Calculated properties

## non-crystalline In2O3, O atom (bonded to 4 In; to 3 In without the defect; 3.74 Å from the defect) at interstitial H (charge +1; as a hydroxyl; nearest metals In at 2.4 Å, In at 2.6 Å, In at 2.7 Å, In at 2.9 Å and In at 3.0 Å)
r²SCAN results
remark: not checked against measurements; a learned potential made the glass; without the cell's charged background, about 0.2 eV higher per unit of positive charge; with the core hole its sign may differ
O 1s BE shift (initial state only) vs. mean O BE of the defect-free film: 0.20 eV
initial-state O 1s core-level shift (CLS) from the same atom's binding energy in the pristine structure: 0.09 eV

## amorphous In-Ga-Zn oxide (In:Ga:Zn = 3:2:1), O atom (bonded to 2 In and 1 Ga; 2.91 Å from the defect) at an O vacancy holding one H (charge +1; as H on metal; the missing O was bonded to 2 In and 1 Ga; nearest metals Ga at 1.8 Å, In at 2.2 Å, In at 2.3 Å, In at 3.6 Å and Ga at 3.7 Å)
r²SCAN results
remark: not checked against measurements; a learned potential made the glass; without the cell's charged background, about 0.2 eV higher per unit of positive charge; with the core hole its sign may differ
O 1s BE shift (initial state only) vs. mean O BE of the defect-free film: -0.18 eV
initial-state O 1s core-level shift (CLS) from the same atom's binding energy in the pristine structure: 0.15 eV

## a-InGaZnO (In:Ga:Zn = 4:2:3), O atom (bonded to 2 In and 1 Ga; 3.72 Å from the defect) at an O vacancy holding one H (charge -1; as H on metal; the missing O was bonded to 3 In and 1 Zn; nearest metals In at 2.0 Å, In at 2.0 Å, Zn at 2.3 Å, In at 2.7 Å and Zn at 3.2 Å)
r²SCAN results
remark: not checked against measurements; a learned potential made the glass; it may ionize in a larger cell; metals trap two of the electrons, and in HSE06 such forms are almost never as stable as charge +1; without the cell's charged background, about 0.2 eV higher per unit of positive charge; with the core hole its sign may differ
O 1s BE shift (initial state only) vs. mean O BE of the defect-free film: 0.14 eV
initial-state O 1s core-level shift (CLS) from the same atom's binding energy in the pristine structure: -0.15 eV

## amorphous In-Zn oxide (In:Zn = 5:1), O atom (bonded to 3 In and 1 Zn; 1.92 Å from the defect) at an O vacancy (charge +2; the missing O was bonded to 4 In; nearest metals In at 1.8 Å, In at 2.4 Å, In at 2.9 Å, In at 3.0 Å and Zn at 3.2 Å)
r²SCAN results
remark: not checked against measurements; a learned potential made the glass; without the cell's charged background, about 0.2 eV higher per unit of positive charge; with the core hole its sign may differ
O 1s BE shift (initial state only) vs. mean O BE of the defect-free film: 0.09 eV
initial-state O 1s core-level shift (CLS) from the same atom's binding energy in the pristine structure: 0.53 eV

## amorphous Ga-Zn oxide (Ga:Zn = 2:1), O atom (bonded to 3 Ga; 3.88 Å from the defect) at interstitial H (charge +1; as a hydroxyl; nearest metals Ga at 2.5 Å, Zn at 2.6 Å, Ga at 3.2 Å, Zn at 3.3 Å and Ga at 3.3 Å)
r²SCAN results
remark: not checked against measurements; a learned potential made the glass; includes a lasting rearrangement of the glass; without the cell's charged background, about 0.2 eV higher per unit of positive charge; with the core hole its sign may differ
O 1s BE shift (initial state only) vs. mean O BE of the defect-free film: 0.50 eV
initial-state O 1s core-level shift (CLS) from the same atom's binding energy in the pristine structure: 0.15 eV

## amorphous In-Ga-Zn oxide (In:Ga:Zn = 1:2:1), O atom (bonded to 1 In, 1 Ga and 1 Zn; 3.40 Å from the defect) at interstitial H (charge +1; as a hydroxyl; nearest metals Zn at 2.4 Å, Ga at 2.4 Å, In at 2.6 Å, In at 2.6 Å and In at 2.7 Å)
r²SCAN results
remark: not checked against measurements; a learned potential made the glass; without the cell's charged background, about 0.2 eV higher per unit of positive charge; with the core hole its sign may differ
O 1s BE shift (initial state only) vs. mean O BE of the defect-free film: -0.29 eV
initial-state O 1s core-level shift (CLS) from the same atom's binding energy in the pristine structure: -0.02 eV

## a-InGaZnO (In:Ga:Zn = 1:4:1), O atom (neighbours Ga at 1.81 Å (which has 4 O), Zn at 1.94 Å (4 O), In at 2.01 Å (5 O)), defect-free, melt-quenched sample 3
r²SCAN results
remark: not checked against measurements; a learned potential made the glass
O 1s BE shift (initial state only) vs. mean O BE of the defect-free film: -0.54 eV

## a-InGaZnO (In:Ga:Zn = 2:3:1), O atom (bonded to 1 In and 2 Ga; to 3 Ga without the defect; 2.46 Å from the defect) at interstitial H (charge -1; as a hydroxyl; nearest metals Ga at 2.4 Å, Ga at 2.5 Å, In at 2.6 Å, Ga at 2.7 Å and In at 2.9 Å)
r²SCAN results
remark: not checked against measurements; a learned potential made the glass; it may ionize in a larger cell; metals trap two of the electrons, and in HSE06 such forms are almost never as stable as charge +1; without the cell's charged background, about 0.2 eV higher per unit of positive charge; with the core hole its sign may differ
O 1s BE shift (initial state only) vs. mean O BE of the defect-free film: -0.27 eV
initial-state O 1s core-level shift (CLS) from the same atom's binding energy in the pristine structure: 0.12 eV

## amorphous In-Ga-O with In:Ga = 2:1, O atom (bonded to 4 In; 3.87 Å from the defect) at interstitial H (charge -1; as a hydroxyl; nearest metals In at 2.8 Å, In at 2.8 Å, In at 3.0 Å, In at 3.0 Å and In at 3.2 Å)
r²SCAN results
remark: not checked against measurements; a learned potential made the glass; metals trap two of the electrons, and in HSE06 such forms are almost never as stable as charge +1; includes a lasting rearrangement of the glass; without the cell's charged background, about 0.2 eV higher per unit of positive charge; with the core hole its sign may differ
O 1s BE shift (initial state only) vs. mean O BE of the defect-free film: -0.02 eV
initial-state O 1s core-level shift (CLS) from the same atom's binding energy in the pristine structure: -0.18 eV

## a-InGaZnO (In:Ga:Zn = 1:3:2), O atom (bonded to 1 In and 2 Ga; 2.35 Å from the defect) at an O vacancy (charge +2; the missing O was bonded to 1 In and 2 Ga; nearest metals Ga at 2.4 Å, In at 2.5 Å, Ga at 2.5 Å, Zn at 2.9 Å and Zn at 3.3 Å)
r²SCAN results
remark: not checked against measurements; a learned potential made the glass; without the cell's charged background, about 0.2 eV higher per unit of positive charge; with the core hole its sign may differ
O 1s BE shift (initial state only) vs. mean O BE of the defect-free film: 0.58 eV
initial-state O 1s core-level shift (CLS) from the same atom's binding energy in the pristine structure: 0.50 eV

## amorphous Ga-Zn-O with Ga:Zn = 1:5, O atom (bonded to 4 Zn; 3.20 Å from the defect) at an O vacancy holding two H (charge +2; as one H on metal and a hydroxyl; the missing O was bonded to 4 Zn; nearest metals Zn at 1.9 Å, Zn at 1.9 Å, Zn at 2.3 Å, Zn at 2.9 Å and Zn at 3.1 Å)
r²SCAN results
remark: not checked against measurements; a learned potential made the glass; without the cell's charged background, about 0.2 eV higher per unit of positive charge; with the core hole its sign may differ
O 1s BE shift (initial state only) vs. mean O BE of the defect-free film: 0.01 eV
initial-state O 1s core-level shift (CLS) from the same atom's binding energy in the pristine structure: 0.00 eV

## non-crystalline InGaZnO4, O atom (bonded to 1 In, 1 Ga and 1 Zn; to 1 In, 2 Ga and 1 Zn without the defect; 2.70 Å from the defect) at interstitial H (charge -1; as H on metal; nearest metals Zn at 1.6 Å, In at 1.9 Å, Zn at 2.5 Å, Ga at 3.5 Å and Ga at 3.5 Å)
r²SCAN results
remark: not checked against measurements; a learned potential made the glass; usually not the lowest form at this charge; without the cell's charged background, about 0.2 eV higher per unit of positive charge; with the core hole its sign may differ
O 1s BE shift (initial state only) vs. mean O BE of the defect-free film: -0.17 eV
initial-state O 1s core-level shift (CLS) from the same atom's binding energy in the pristine structure: -0.35 eV